Calculated properties

| crystal | functional | result |
|---|---|---|
| Nowotny–Juza LiMgAs | DFT-r2SCAN | calculated band gap 1.77 eV |
| zincblende aluminum arsenide (110) surface | DFT-r2SCAN | surface energy 0.86 J/m^2 |